compound; symmetry; system; functional; result
SrCu₂As₂ (strontium copper arsenide); I4/mmm, #139; (100) slab, 6.2 Å slab; DFT-PBEsol; work function 3.9 eV
Ti₂NbAl₃ intermetallic; P3̄m1, #164; -; MACE-MPA-0 (machine-learned potential); bulk modulus 123 GPa